Relaxed structures from a DFT study of interstitial Al at the Si core of the basal 30° Shockley partial in SiC (P63mc)

They can include metastable forms and reference structures, such as a clean host or a free molecule. Learned potentials proposed many of the starting structures, and made any amorphous part.

The defect in the dipole's cell (AlC448Si448, charge +1), relaxed in r2SCAN:
897
Lattice="19.1785 -20.1684 -0.681 18.2296 20.1684 0.7312 0 0 12.3107" pbc="T T T"
Si 11.865 0.267 0.04
C 19.046 -2.833 0.129
C 24.47 -2.802 0.13
Si 20.814 -2.201 0.09
C 15.385 -0.329 0.071
C 17.274 -17.957 0.207
Si 20.839 -17.33 0.206
C 20.892 -5.352 0.22
Si 19.098 -4.73 0.21
Si 15.476 -2.218 0.177
C 15.553 -15.437 0.292
C 20.888 -15.44 0.257
Si 19.115 -14.808 0.267
C 19.141 -12.913 0.293
C 24.502 -12.923 0.321
Si 15.585 -12.289 0.324
Si 20.926 -12.288 0.294
C 15.591 -10.406 0.321
C 20.932 -10.397 0.302
Si 17.367 -9.774 0.298
Si 22.713 -9.76 0.326
C 12.032 -7.894 0.35
C 17.357 -7.882 0.275
C 22.704 -7.856 0.315
Si 15.578 -7.262 0.29
Si 20.914 -7.244 0.274
C 15.554 -5.378 0.259
Si 13.775 -4.756 0.302
Si 24.489 -4.701 0.265
C 13.731 -2.863 0.265
Si 10.247 -2.317 0.333
Si 26.26 -2.16 0.299
C 13.805 -12.907 0.362
C 10.258 -10.391 0.421
C 26.29 -10.401 0.401
Si 12.037 -9.774 0.371
Si 10.253 -7.285 0.412
Si 26.291 -7.214 0.425
C 10.248 -5.414 0.416
C 26.297 -5.302 0.409
Si 28.074 -9.771 0.471
C 28.074 -7.859 0.508
Si 8.48 -4.783 0.494
C 8.486 -2.905 0.535
C 31.707 -5.366 0.641
Si 29.937 -4.734 0.616
Si 8.667 0.25 0.592
C 3.228 -2.844 0.677
Si 5.004 -2.219 0.656
C 30.061 -2.838 0.776
Si 31.832 -2.203 0.776
C 5.077 -0.325 0.755
Si 3.33 0.315 0.787
C 31.893 -0.302 0.87
Si 35.435 0.322 0.861
C 3.428 2.205 0.883
Si 7.051 2.791 0.944
Si 30.158 0.34 0.953
C 8.848 2.117 0.992
C 30.203 2.234 1.034
Si 33.747 2.845 0.976
C 7.09 4.689 1.003
Si 5.304 5.341 0.972
Si 28.485 2.976 1.137
Si 10.696 5.299 1.128
Si 32.02 5.373 1.071
C 10.691 7.213 1.135
Si 7.112 7.863 1.052
C 28.491 4.827 1.153
Si 26.71 5.427 1.222
C 26.709 7.299 1.219
Si 12.474 7.85 1.216
Si 28.488 7.907 1.163
C 12.47 9.75 1.233
Si 24.928 10.402 1.222
C 24.932 12.281 1.22
C 24.996 2.251 1.282
Si 12.52 2.787 1.35
Si 23.215 2.868 1.339
C 12.495 4.685 1.26
C 17.862 4.727 1.347
C 23.181 4.753 1.301
Si 16.073 5.35 1.323
Si 21.4 5.375 1.327
C 16.053 7.245 1.286
C 21.384 7.265 1.302
Si 17.828 7.875 1.303
Si 23.153 7.9 1.274
C 17.823 9.764 1.297
C 23.152 9.777 1.261
Si 14.256 10.383 1.275
Si 19.601 10.399 1.293
C 14.269 12.283 1.302
C 19.612 12.291 1.305
Si 12.491 12.908 1.276
Si 17.839 12.912 1.32
Si 23.163 12.91 1.27
C 23.18 14.792 1.304
Si 21.418 15.432 1.346
Si 25.064 0.353 1.395
C 14.336 2.191 1.412
C 19.697 2.218 1.399
Si 17.908 2.839 1.407
C 17.869 14.802 1.358
Si 16.102 15.434 1.368
C 16.16 17.331 1.441
Si 17.944 17.963 1.442
C 18.044 -0.321 1.545
C 23.335 -0.297 1.474
Si 19.787 0.323 1.495
C 18.013 19.86 1.513
Si 23.495 -2.185 1.626
Si 14.443 0.3 1.587
C 19.935 -17.957 1.733
C 16.377 -2.847 1.71
C 21.722 -2.822 1.65
Si 18.127 -2.211 1.652
C 12.656 -0.35 1.686
Si 18.172 -17.327 1.753
C 18.216 -15.439 1.801
Si 16.448 -14.806 1.83
Si 21.794 -14.813 1.804
C 21.819 -12.914 1.832
Si 18.252 -12.29 1.836
C 18.258 -10.403 1.837
Si 20.036 -9.769 1.835
C 14.691 -7.883 1.839
C 20.025 -7.874 1.814
Si 18.242 -7.255 1.804
C 18.215 -5.368 1.759
C 23.581 -5.332 1.803
Si 16.431 -4.74 1.776
Si 21.776 -4.72 1.751
Si 12.819 -2.233 1.798
C 16.47 -12.915 1.855
Si 12.924 -12.275 1.91
Si 23.607 -12.291 1.856
C 12.927 -10.4 1.902
C 23.61 -10.393 1.873
Si 14.701 -9.773 1.862
Si 25.395 -9.756 1.931
C 25.389 -7.842 1.949
Si 12.911 -7.266 1.876
Si 23.596 -7.23 1.861
C 12.89 -5.381 1.858
Si 11.111 -4.757 1.938
C 11.062 -2.832 1.946
C 27.219 -2.722 1.935
Si 9.365 -9.772 1.969
C 9.363 -7.899 1.957
Si 7.592 -7.274 2.019
C 7.6 -5.4 2.044
Si 27.198 -4.658 1.966
Si 28.971 -7.232 2.069
C 28.985 -5.324 2.105
Si 5.843 -4.748 2.108
Si 7.666 -2.257 2.118
Si 32.606 -4.73 2.206
C 5.879 -2.855 2.168
Si 2.361 -2.207 2.229
Si 29.068 -2.169 2.243
C 7.827 -0.365 2.196
C 32.677 -2.831 2.304
Si 34.466 -2.204 2.313
C 2.426 -0.312 2.305
Si 0.676 0.321 2.333
Si 6.028 0.29 2.282
C 34.533 -0.307 2.391
Si 32.777 0.329 2.434
Si 27.629 0.551 2.363
Si 4.347 2.823 2.438
C 29.27 -0.293 2.487
C 6.127 2.178 2.451
C 32.849 2.217 2.512
C 4.395 4.716 2.495
Si 9.779 2.73 2.621
Si 31.098 2.859 2.577
C 9.79 4.649 2.631
C 31.124 4.746 2.615
Si 8.001 5.313 2.567
C 8.008 7.226 2.596
C 27.613 2.373 2.694
Si 29.372 5.423 2.685
C 29.376 7.296 2.695
Si 9.793 7.851 2.665
C 9.79 9.757 2.699
Si 25.844 2.94 2.789
C 25.826 4.804 2.774
Si 13.392 5.329 2.801
Si 24.049 5.406 2.825
C 13.376 7.231 2.769
C 18.72 7.256 2.847
C 24.042 7.287 2.809
Si 15.155 7.864 2.816
Si 20.492 7.888 2.839
Si 25.817 7.908 2.765
C 15.149 9.757 2.818
C 20.489 9.771 2.828
C 25.817 9.779 2.752
Si 11.574 10.389 2.764
Si 16.931 10.392 2.836
Si 22.265 10.404 2.806
C 11.577 12.298 2.799
C 22.274 12.291 2.811
Si 20.503 12.915 2.844
C 11.604 2.137 2.893
C 22.341 2.237 2.891
Si 15.233 2.825 2.939
Si 20.561 2.854 2.923
C 15.188 4.714 2.863
C 20.521 4.74 2.876
Si 18.739 5.363 2.879
C 16.942 12.289 2.854
Si 15.165 12.91 2.851
C 15.197 14.803 2.892
C 20.527 14.801 2.88
Si 18.764 15.435 2.905
C 20.671 -0.309 3.045
C 26.027 -0.235 2.954
Si 22.411 0.344 2.987
C 17.031 2.207 2.957
C 18.812 17.329 2.968
C 15.394 -0.334 3.114
Si 17.136 0.312 3.063
C 19.012 -2.836 3.198
C 24.419 -2.784 3.21
Si 15.476 -2.223 3.239
Si 20.763 -2.2 3.151
C 17.273 -17.957 3.284
Si 20.841 -17.33 3.282
C 20.889 -15.44 3.334
Si 19.116 -14.808 3.344
Si 20.911 -7.249 3.35
C 15.556 -5.377 3.332
C 20.882 -5.358 3.293
Si 19.088 -4.731 3.284
Si 24.468 -4.692 3.345
C 13.732 -2.867 3.321
Si 26.202 -2.101 3.323
Si 11.786 0.256 3.289
C 15.553 -15.437 3.37
C 13.805 -12.908 3.44
C 19.141 -12.914 3.371
C 24.5 -12.919 3.398
Si 15.585 -12.29 3.401
Si 20.926 -12.289 3.372
C 15.59 -10.406 3.396
C 20.93 -10.398 3.379
Si 12.037 -9.774 3.447
Si 17.367 -9.774 3.375
Si 22.712 -9.764 3.403
C 12.033 -7.893 3.427
C 17.357 -7.882 3.35
C 22.7 -7.865 3.391
Si 15.579 -7.262 3.366
Si 13.776 -4.758 3.374
C 10.257 -10.388 3.499
C 26.288 -10.395 3.48
Si 28.072 -9.765 3.549
Si 10.253 -7.286 3.48
Si 26.285 -7.202 3.503
C 10.247 -5.416 3.487
C 26.28 -5.285 3.489
C 28.067 -7.85 3.587
Si 8.477 -4.789 3.583
C 8.473 -2.916 3.646
Si 10.226 -2.315 3.594
C 31.679 -5.349 3.715
Si 29.897 -4.702 3.683
C 3.23 -2.843 3.749
Si 5.006 -2.219 3.726
C 29.928 -2.803 3.79
Si 31.76 -2.193 3.834
C 5.087 -0.324 3.798
Si 3.335 0.315 3.844
Si 8.592 0.265 3.842
Si 35.433 0.322 3.939
C 31.865 -0.296 3.964
Si 30.112 0.35 4.031
C 3.431 2.205 3.957
Si 7.037 2.806 4.029
C 8.812 2.141 4.088
C 30.201 2.237 4.119
Si 33.745 2.846 4.053
C 7.082 4.699 4.083
Si 5.301 5.347 4.05
Si 32.019 5.371 4.149
Si 7.111 7.866 4.13
C 10.215 -0.506 4.157
Si 28.475 2.94 4.214
C 28.485 4.809 4.233
Si 10.698 5.3 4.202
C 10.691 7.215 4.212
Si 28.487 7.911 4.242
C 24.97 2.313 4.339
C 12.501 4.689 4.331
Si 26.711 5.426 4.299
C 26.709 7.3 4.298
Si 12.474 7.852 4.293
C 12.468 9.754 4.311
C 23.152 9.779 4.338
Si 24.928 10.403 4.299
C 24.933 12.283 4.297
Si 23.164 12.911 4.345
Si 25.041 0.445 4.399
Si 12.533 2.797 4.421
Si 23.198 2.894 4.407
C 17.86 4.726 4.426
C 23.17 4.771 4.377
Si 16.071 5.349 4.401
Si 21.393 5.384 4.403
C 16.052 7.245 4.364
C 21.381 7.271 4.379
Si 17.827 7.876 4.381
Si 23.151 7.902 4.351
C 17.822 9.764 4.375
Si 14.253 10.388 4.352
Si 19.6 10.4 4.371
C 14.26 12.29 4.379
C 19.612 12.292 4.382
Si 12.478 12.921 4.354
Si 17.838 12.913 4.397
C 17.868 14.803 4.435
C 23.181 14.793 4.377
Si 16.101 15.435 4.444
Si 21.419 15.432 4.421
C 23.314 -0.277 4.517
C 14.353 2.192 4.484
C 19.694 2.219 4.479
Si 17.905 2.838 4.487
C 16.161 17.331 4.515
Si 17.944 17.964 4.519
Si 23.378 -2.177 4.64
C 18.024 -0.319 4.628
Si 14.53 0.298 4.649
Si 19.774 0.324 4.575
C 18.012 19.86 4.593
C 21.639 -2.822 4.697
Si 18.112 -2.21 4.73
C 12.842 -0.366 4.742
C 19.938 -17.958 4.81
Si 18.173 -17.328 4.83
C 18.211 -5.366 4.838
Si 21.757 -4.72 4.821
C 16.361 -2.844 4.79
C 18.217 -15.44 4.879
Si 16.448 -14.806 4.908
Si 21.791 -14.808 4.883
C 16.469 -12.914 4.933
C 21.818 -12.91 4.91
Si 18.252 -12.29 4.914
Si 23.608 -12.289 4.935
C 18.257 -10.403 4.915
Si 14.707 -9.778 4.94
Si 20.036 -9.77 4.913
C 14.703 -7.895 4.916
C 20.023 -7.874 4.892
Si 18.239 -7.255 4.883
Si 23.589 -7.235 4.934
C 12.924 -5.419 4.936
C 23.562 -5.347 4.869
Si 16.425 -4.738 4.855
Si 12.867 -2.26 4.872
Si 12.925 -12.274 4.988
C 12.928 -10.398 4.98
C 23.611 -10.39 4.952
Si 9.367 -9.769 5.047
Si 25.396 -9.748 5.012
C 9.367 -7.891 5.036
C 25.389 -7.826 5.032
Si 12.929 -7.286 4.954
Si 11.152 -4.837 5.012
C 11.163 -3.008 5.015
C 27.138 -2.691 5.011
Si 7.591 -7.276 5.098
Si 28.962 -7.219 5.147
C 7.593 -5.405 5.124
Si 27.168 -4.628 5.06
C 28.965 -5.307 5.182
Si 5.833 -4.754 5.186
C 5.847 -2.868 5.248
Si 7.604 -2.249 5.2
Si 32.601 -4.73 5.273
C 32.663 -2.832 5.347
Si 2.367 -2.207 5.306
Si 28.995 -2.15 5.316
C 7.615 -0.355 5.297
Si 34.458 -2.204 5.374
C 2.445 -0.311 5.381
Si 0.684 0.32 5.409
Si 5.931 0.306 5.374
C 29.16 -0.268 5.544
C 34.532 -0.307 5.466
Si 32.78 0.329 5.499
C 6.103 2.192 5.531
Si 4.336 2.835 5.518
C 32.848 2.216 5.589
Si 31.097 2.856 5.65
C 4.389 4.725 5.573
Si 8.002 5.315 5.644
Si 9.798 2.743 5.689
C 9.796 4.656 5.708
C 31.123 4.743 5.695
C 8.008 7.228 5.674
Si 9.793 7.853 5.743
C 27.584 2.387 5.757
Si 29.372 5.426 5.753
C 13.375 7.229 5.846
C 29.377 7.298 5.77
Si 25.816 7.91 5.843
C 9.788 9.761 5.777
C 25.817 9.781 5.83
Si 11.571 10.394 5.841
C 10.243 -0.514 5.896
C 25.87 -0.147 5.922
Si 25.824 2.95 5.859
C 15.187 4.713 5.944
C 25.818 4.811 5.856
Si 13.39 5.326 5.881
Si 24.043 5.412 5.902
C 18.72 7.256 5.925
C 24.04 7.291 5.888
Si 15.154 7.864 5.893
Si 20.491 7.889 5.918
C 15.148 9.757 5.894
C 20.489 9.772 5.907
Si 16.93 10.392 5.913
Si 22.265 10.405 5.884
C 11.57 12.305 5.878
C 16.941 12.289 5.931
C 22.275 12.293 5.889
Si 15.164 12.911 5.926
Si 20.504 12.916 5.921
C 11.636 2.156 5.952
C 17.03 2.207 6.041
C 22.348 2.243 5.972
Si 15.229 2.824 6.021
Si 20.563 2.855 6.003
C 20.522 4.741 5.954
Si 18.739 5.364 5.957
C 15.194 14.804 5.965
C 20.529 14.802 5.957
Si 18.764 15.436 5.981
C 18.815 17.331 6.044
C 20.681 -0.308 6.127
Si 22.421 0.351 6.053
Si 27.571 0.565 6.072
C 24.199 -2.818 6.169
Si 20.75 -2.199 6.229
Si 25.865 -1.984 6.177
C 15.387 -0.329 6.228
Si 11.866 0.267 6.196
Si 17.134 0.312 6.165
C 19.005 -2.835 6.28
Si 15.479 -2.219 6.333
C 17.273 -17.957 6.361
Si 20.839 -17.33 6.361
C 15.552 -15.437 6.447
C 20.889 -15.439 6.412
Si 19.115 -14.808 6.422
C 19.14 -12.913 6.448
Si 20.925 -12.289 6.45
C 17.358 -7.88 6.431
Si 15.579 -7.261 6.446
Si 20.91 -7.248 6.428
C 15.556 -5.376 6.415
C 20.879 -5.356 6.373
Si 19.085 -4.73 6.363
Si 24.432 -4.692 6.405
C 13.733 -2.863 6.422
C 13.804 -12.907 6.517
C 24.502 -12.921 6.476
Si 15.585 -12.289 6.48
C 15.591 -10.406 6.477
C 20.93 -10.398 6.458
Si 12.037 -9.774 6.526
Si 17.367 -9.773 6.454
Si 22.711 -9.762 6.482
C 12.033 -7.893 6.505
C 22.698 -7.863 6.47
Si 13.776 -4.756 6.458
Si 10.248 -2.317 6.489
C 10.257 -10.391 6.577
C 26.288 -10.395 6.557
Si 28.07 -9.76 6.627
Si 10.253 -7.284 6.568
Si 26.284 -7.176 6.594
C 10.249 -5.413 6.572
C 26.278 -5.227 6.602
Si 8.48 -4.783 6.65
C 28.066 -7.841 6.668
Si 29.916 -4.719 6.746
C 8.486 -2.905 6.691
Si 8.668 0.25 6.748
C 31.693 -5.357 6.789
C 3.228 -2.844 6.833
C 29.99 -2.818 6.813
Si 5.004 -2.219 6.812
Si 31.797 -2.203 6.888
C 5.077 -0.325 6.91
Si 3.331 0.315 6.942
C 31.875 -0.304 7.029
Si 35.433 0.322 7.013
C 3.428 2.206 7.038
Si 30.135 0.325 7.089
C 8.848 2.117 7.147
Si 7.051 2.791 7.099
Si 33.745 2.845 7.129
Si 5.304 5.343 7.127
C 30.19 2.224 7.197
C 7.09 4.689 7.159
Si 32.018 5.372 7.227
Si 7.112 7.866 7.207
Si 28.48 2.989 7.276
C 28.488 4.833 7.307
Si 10.696 5.299 7.283
C 10.691 7.215 7.29
Si 28.488 7.907 7.32
C 24.982 2.288 7.44
C 12.495 4.685 7.415
Si 26.706 5.429 7.379
C 16.053 7.245 7.441
C 26.707 7.301 7.376
Si 12.474 7.852 7.369
Si 23.152 7.902 7.431
C 12.469 9.753 7.385
C 23.151 9.778 7.417
Si 14.255 10.386 7.429
Si 19.6 10.4 7.449
Si 24.928 10.402 7.378
C 24.932 12.281 7.376
Si 12.485 12.915 7.431
Si 23.163 12.91 7.425
Si 25.025 0.418 7.49
Si 12.52 2.787 7.505
Si 23.201 2.885 7.496
C 17.862 4.727 7.504
C 23.175 4.764 7.458
Si 16.073 5.35 7.479
Si 21.395 5.381 7.482
C 21.382 7.269 7.457
Si 17.828 7.876 7.459
C 17.822 9.764 7.452
C 14.264 12.287 7.455
C 19.611 12.292 7.46
Si 17.838 12.913 7.474
C 17.866 14.803 7.51
C 23.18 14.792 7.459
Si 16.099 15.434 7.518
Si 21.419 15.432 7.501
C 23.319 -0.29 7.624
C 14.337 2.19 7.568
C 19.7 2.219 7.559
Si 17.909 2.839 7.566
C 16.153 17.331 7.583
Si 17.94 17.963 7.592
Si 23.345 -2.193 7.714
C 18.047 -0.32 7.708
Si 14.445 0.299 7.744
Si 19.79 0.324 7.66
C 18.011 19.86 7.666
C 21.626 -2.828 7.794
Si 18.128 -2.209 7.82
C 12.658 -0.35 7.842
C 19.934 -17.958 7.887
Si 18.172 -17.328 7.907
C 18.216 -5.364 7.92
Si 16.431 -4.739 7.936
Si 21.752 -4.725 7.907
C 16.378 -2.846 7.874
C 18.216 -15.439 7.956
Si 16.449 -14.806 7.984
Si 21.794 -14.812 7.96
C 16.47 -12.914 8.01
C 21.819 -12.913 7.988
Si 18.252 -12.29 7.991
Si 23.607 -12.289 8.012
C 18.258 -10.402 7.993
C 23.61 -10.39 8.03
Si 14.702 -9.772 8.018
Si 20.036 -9.768 7.992
C 14.692 -7.882 7.995
C 20.026 -7.871 7.972
Si 12.912 -7.266 8.032
Si 18.242 -7.254 7.963
Si 23.588 -7.232 8.013
C 12.891 -5.38 8.014
C 23.56 -5.338 7.953
Si 12.822 -2.233 7.955
Si 12.924 -12.275 8.066
C 12.927 -10.4 8.057
Si 9.365 -9.773 8.124
Si 25.395 -9.751 8.086
C 9.363 -7.899 8.112
C 25.386 -7.833 8.107
Si 11.111 -4.757 8.094
C 11.063 -2.832 8.102
Si 7.592 -7.275 8.174
Si 28.986 -7.237 8.226
C 7.6 -5.4 8.199
Si 27.265 -4.65 8.211
C 29.026 -5.342 8.266
Si 5.843 -4.748 8.263
C 5.879 -2.855 8.324
Si 7.666 -2.257 8.273
Si 32.609 -4.733 8.352
C 32.669 -2.832 8.428
Si 2.358 -2.207 8.383
Si 29.212 -2.245 8.391
Si 25.847 -2.057 8.419
C 7.827 -0.365 8.351
Si 6.028 0.29 8.437
Si 27.646 0.609 8.398
C 27.494 -2.818 8.474
Si 34.462 -2.205 8.451
C 2.426 -0.312 8.459
C 34.533 -0.308 8.542
Si 0.676 0.321 8.486
Si 32.779 0.328 8.582
C 6.127 2.178 8.606
Si 4.346 2.823 8.593
C 29.233 -0.328 8.689
C 32.847 2.216 8.664
Si 31.096 2.856 8.731
C 4.396 4.717 8.65
Si 8.001 5.314 8.722
C 27.614 2.381 8.843
Si 9.779 2.73 8.776
C 9.79 4.649 8.786
C 31.123 4.743 8.771
Si 29.371 5.42 8.842
C 8.008 7.227 8.75
Si 9.793 7.852 8.819
C 25.825 4.796 8.937
C 13.376 7.23 8.922
C 29.376 7.294 8.852
Si 25.817 7.907 8.923
C 9.79 9.76 8.852
C 25.816 9.778 8.908
Si 11.578 10.386 8.919
C 11.604 2.137 9.048
Si 25.842 2.932 8.956
C 15.188 4.714 9.018
C 20.525 4.737 9.033
Si 13.393 5.329 8.955
Si 18.741 5.362 9.036
Si 24.049 5.404 8.983
C 18.721 7.255 9.003
C 24.043 7.284 8.966
Si 15.156 7.864 8.97
Si 20.493 7.886 8.996
C 15.15 9.756 8.971
C 20.489 9.77 8.985
Si 16.931 10.392 8.99
Si 22.264 10.404 8.962
C 11.587 12.29 8.956
C 16.944 12.288 9.008
C 22.273 12.291 8.967
Si 15.167 12.909 9.004
Si 20.503 12.915 8.999
C 15.2 14.802 9.043
C 20.526 14.801 9.034
C 26.071 -0.248 9.078
C 17.032 2.207 9.114
C 22.352 2.232 9.055
Si 15.233 2.825 9.095
Si 20.567 2.851 9.085
Si 18.762 15.435 9.058
C 18.808 17.329 9.119
C 24.362 -2.803 9.247
C 20.689 -0.309 9.215
Si 17.139 0.312 9.224
Si 22.43 0.34 9.158
Si 20.784 -2.198 9.339
C 15.396 -0.334 9.273
C 17.274 -17.957 9.438
Si 20.84 -17.331 9.437
Si 19.091 -4.729 9.449
C 19.028 -2.833 9.377
Si 15.48 -2.222 9.401
Si 11.786 0.256 9.444
C 15.553 -15.437 9.523
C 20.889 -15.44 9.489
Si 19.116 -14.808 9.499
C 19.141 -12.913 9.526
Si 20.926 -12.288 9.527
C 20.931 -10.396 9.535
Si 17.367 -9.773 9.531
C 17.358 -7.881 9.507
Si 15.579 -7.262 9.523
Si 20.912 -7.245 9.511
C 15.557 -5.377 9.49
C 20.884 -5.353 9.461
Si 13.777 -4.758 9.531
Si 24.48 -4.7 9.476
C 13.734 -2.867 9.479
C 13.805 -12.908 9.594
C 24.5 -12.919 9.554
Si 15.585 -12.289 9.556
C 15.591 -10.406 9.552
C 26.289 -10.398 9.633
Si 12.037 -9.775 9.602
Si 22.713 -9.761 9.561
C 12.032 -7.894 9.582
C 22.701 -7.858 9.551
Si 10.253 -7.286 9.636
C 10.247 -5.416 9.642
C 10.257 -10.39 9.655
Si 28.074 -9.768 9.705
C 28.075 -7.855 9.743
Si 26.288 -7.208 9.668
C 26.289 -5.298 9.667
Si 8.477 -4.789 9.738
Si 10.225 -2.315 9.749
Si 29.949 -4.728 9.846
C 8.473 -2.917 9.801
C 31.716 -5.367 9.873
C 3.227 -2.843 9.904
Si 5.005 -2.219 9.881
C 30.068 -2.825 9.972
Si 31.834 -2.2 10.001
Al 27.446 -1.492 10.013
C 5.086 -0.324 9.953
Si 3.334 0.314 9.999
Si 8.592 0.265 9.997
C 31.884 -0.299 10.118
Si 35.436 0.321 10.091
C 3.43 2.205 10.112
Si 30.138 0.348 10.199
C 8.812 2.141 10.243
Si 7.037 2.806 10.184
Si 33.746 2.846 10.206
C 7.082 4.699 10.238
Si 5.301 5.347 10.205
C 10.214 -0.506 10.311
C 30.207 2.23 10.276
Si 32.02 5.372 10.303
Si 7.112 7.864 10.284
Si 28.48 2.926 10.377
C 28.486 4.797 10.39
Si 10.698 5.299 10.357
C 10.691 7.214 10.365
Si 12.475 7.849 10.448
Si 28.487 7.908 10.398
C 25.006 2.245 10.514
C 12.501 4.689 10.486
C 23.184 4.75 10.535
Si 26.712 5.418 10.459
C 16.053 7.244 10.519
C 21.385 7.264 10.535
C 26.71 7.294 10.454
Si 17.828 7.875 10.537
Si 23.153 7.899 10.508
C 12.472 9.748 10.464
C 17.823 9.763 10.53
C 23.152 9.777 10.494
Si 14.258 10.382 10.507
Si 19.601 10.398 10.527
Si 24.928 10.402 10.455
C 14.272 12.282 10.534
C 19.612 12.291 10.538
C 24.932 12.282 10.452
Si 12.495 12.907 10.51
Si 23.163 12.911 10.501
C 23.18 14.793 10.532
Si 25.097 0.355 10.627
C 14.352 2.192 10.64
C 19.697 2.216 10.638
Si 12.533 2.797 10.576
Si 17.907 2.837 10.644
Si 23.22 2.864 10.573
C 17.861 4.725 10.582
Si 16.072 5.348 10.557
Si 21.402 5.374 10.56
Si 17.839 12.912 10.552
C 17.868 14.802 10.589
Si 16.101 15.433 10.598
Si 21.418 15.432 10.576
C 23.366 -0.297 10.689
Si 19.784 0.322 10.739
C 16.155 17.331 10.664
Si 17.941 17.963 10.671
C 18.013 19.859 10.746
Si 23.535 -2.18 10.837
C 18.032 -0.318 10.788
Si 14.528 0.299 10.804
C 21.748 -2.816 10.88
Si 18.126 -2.208 10.899
C 12.841 -0.366 10.897
C 19.937 -17.959 10.965
Si 18.173 -17.329 10.985
C 18.217 -15.44 11.034
Si 21.791 -14.809 11.038
Si 18.24 -7.254 11.04
C 18.213 -5.365 10.999
C 23.587 -5.322 11.031
Si 16.427 -4.738 11.014
Si 21.783 -4.715 10.985
C 16.37 -2.842 10.952
Si 12.865 -2.26 11.027
Si 16.449 -14.806 11.062
C 16.47 -12.914 11.088
C 21.817 -12.912 11.066
Si 12.925 -12.275 11.142
Si 18.252 -12.29 11.069
Si 23.606 -12.291 11.09
C 12.928 -10.399 11.135
C 18.257 -10.403 11.07
C 23.61 -10.393 11.108
Si 14.706 -9.778 11.095
Si 20.036 -9.768 11.07
C 14.702 -7.896 11.072
C 20.024 -7.872 11.051
Si 12.928 -7.287 11.109
Si 23.599 -7.227 11.092
C 12.923 -5.42 11.091
Si 9.366 -9.769 11.202
Si 25.394 -9.759 11.165
C 9.366 -7.891 11.191
C 25.388 -7.848 11.184
Si 11.151 -4.837 11.167
Si 27.242 -4.662 11.216
C 11.162 -3.008 11.17
Si 7.59 -7.276 11.253
Si 28.986 -7.241 11.302
C 7.592 -5.405 11.279
C 29.018 -5.344 11.34
Si 5.833 -4.754 11.341
Si 32.619 -4.735 11.437
C 5.846 -2.868 11.403
C 27.446 -2.799 11.404
Si 7.603 -2.249 11.355
C 32.694 -2.836 11.53
Si 2.365 -2.208 11.461
Si 34.475 -2.205 11.54
C 7.615 -0.355 11.452
C 2.445 -0.312 11.536
Si 5.931 0.306 11.529
Si 29.218 -2.251 11.592
C 34.543 -0.308 11.621
Si 0.684 0.319 11.564
C 29.178 -0.312 11.688
Si 32.795 0.331 11.657
C 6.102 2.192 11.686
C 32.853 2.218 11.744
Si 4.336 2.835 11.673
C 4.389 4.724 11.728
Si 9.798 2.743 11.844
Si 31.104 2.862 11.806
C 31.127 4.746 11.848
Si 8.002 5.314 11.799
C 8.009 7.226 11.828
C 27.601 2.362 11.924
C 9.796 4.656 11.863
Si 29.373 5.421 11.911
C 29.377 7.294 11.925
Si 9.794 7.849 11.897
C 9.792 9.755 11.931
Si 25.841 2.925 12.03
C 25.824 4.791 12.013
Si 13.39 5.325 12.037
C 13.375 7.228 12.002
C 24.043 7.283 12.043
Si 15.155 7.862 12.048
Si 25.818 7.908 11.998
C 25.817 9.78 11.985
Si 11.578 10.384 11.996
Si 22.265 10.404 12.039
C 11.588 12.288 12.032
C 22.274 12.292 12.044
C 10.242 -0.514 12.05
C 11.635 2.156 12.107
C 22.358 2.226 12.128
C 15.186 4.713 12.099
C 20.527 4.735 12.11
Si 18.742 5.361 12.112
Si 24.05 5.401 12.06
C 18.722 7.254 12.08
Si 20.494 7.885 12.073
C 15.15 9.754 12.05
C 20.49 9.77 12.062
Si 16.932 10.39 12.068
C 16.945 12.286 12.087
Si 15.17 12.907 12.083
Si 20.503 12.915 12.077
C 15.206 14.799 12.125
C 20.528 14.802 12.112
Si 18.763 15.435 12.137
C 25.977 -0.305 12.162
Si 22.448 0.332 12.225
C 17.028 2.207 12.194
Si 15.228 2.824 12.175
Si 20.571 2.848 12.159
C 18.811 17.331 12.199
C 20.7 -0.311 12.282
Si 17.131 0.313 12.318
Si 27.605 0.557 12.323
